CoSnTe [P21/c], on the lattice of RhSnTe
functional: r²SCAN
mean distance to the nearest neighbour: 2.609 Å
mean distance from the Co site to its 6 nearest neighbours: 2.639 Å

Sn₂Te₃ [R3̄m, #166], +3% biaxial strain in the (0001) plane, other dimensions held
functional: rVV10
mean distance to the nearest neighbour: 3.081 Å
shortest distance from Sn to its first shell of neighbours: 3.034 Å
longest distance from Sn to its first shell of neighbours: 3.524 Å